Formula	Case	Method	Remark	Reverse barrier referenced to the products adsorbed separately [eV]
the reaction HCHO* → HCO* + H* on Ir(111) precovered with 7.8 Cl per nm²	1.03 nm² cell	optB88-vdW//rev-vdW-DF2	the same calculation in rev-vdW-DF2 missed its lab check on clean surfaces' barriers; the layer rearranges into a higher form than its reference, and a lower one may exist; the search may have missed a lower arrangement of the layer	0.68
the reaction OH* → H* + O* on Si-terminated tetragonal WSi2(112) precovered with 14.5 O per nm²	1.24 nm² cell	optB88-vdW//rev-vdW-DF2	the same calculation in rev-vdW-DF2 missed its lab check on clean surfaces' barriers; the surface itself rearranges; the layer rearranges into a lower form than its reference; the layer rearranges into a higher form than its reference, and a lower one may exist; the layer has a lower arrangement that the search missed; may include a further rebuilding of the surface	2.06
H2O* → OH* + H* on Ru(10-15) precovered with 5.9 C2H5/nm²	1.35 nm² surface supercell	rev-vdW-DF2	this method missed its lab check on clean surfaces' barriers; the layer rearranges into a lower form than its reference; the layer has a lower arrangement that the search missed; the search may have missed a lower arrangement of the layer	1.26
the reaction SiH2I2* → SiH2I* + I* on Si-terminated NbSi2(10-12) precovered with 5.2 I per nm²	1.53 nm² cell	rev-vdW-DF2	this method missed its lab check on clean surfaces' barriers; the surface itself rearranges; an adsorbed state may be short-lived; a lower path, on which other bonds change too, may exist	1.86
the reaction SiHCl3* → SiCl3* + H* on Si-terminated tetragonal MoSi2(112) precovered with 16.9 F per nm²	1.24 nm² cell	rev-vdW-DF2	this method missed its lab check on clean surfaces' barriers; the surface itself rearranges; the layer rearranges into a higher form than its reference, and a lower one may exist; the layer has a lower arrangement that the search missed; may include a further rebuilding of the surface; further bonds break past the saddle	2.26
SiH3Cl* → SiH3* + Cl* elementary reaction on Si-terminated Mo3Si ((110) facet) with an Cl precoverage of 8.9 per nm²	1.35 nm² surface supercell	rev-vdW-DF2	this method missed its lab check on clean surfaces' barriers; the layer rearranges into a higher form than its reference, and a lower one may exist; the saddle has no imaginary mode on a rigid slab; DFT didn't follow the whole path	0.93
transfer of one hydrogen atom from SiH2I2* to the surface, leaving SiHI2*, on NiSi(111) (Ni/Si-terminated, 2.6 preadsorbed PF3/nm²)	1.16 nm² surface supercell	RPBE//rev-vdW-DF2	an adsorbed state may be short-lived; the barrier may be too high, as the path starts above the reactants' lowest state; the layer rearranges into a higher form than its reference, and a lower one may exist	1.87
reaction CpH* → (Cp)* + H* on Ni-terminated δ-Ni2Si(100) (axes b < a < c) precovered with 15.3 Si per nm²	1.05 nm² surface supercell	RPBE//rev-vdW-DF2	the surface itself rearranges	0.81